First-principles data

With PBEsol, we obtain for tetragonal ZnGdPtGe2 (I-4m2) (on the lattice of MgGdPtGe2) an electronic density of states near the Fermi level (within about 0.2 eV) of 0.310 states/eV per atom, a degree of spin polarisation around E_F of -34.09 % and a maximum site-projected spin moment of 6.978 μB.